Calculated properties

Rh2CoNiAl4 in R-3m, fixed Rh2CoPtAl4 cell; r2SCAN meta-GGA; ⟨d_NN⟩: 2.566 Å; average distance from the Ni site to its 14 nearest neighbors: 2.747 Å
YZrSbO6 in P312; SevenNet-l3i5 (machine-learned potential); formation energy from the elements: -2.64 eV/atom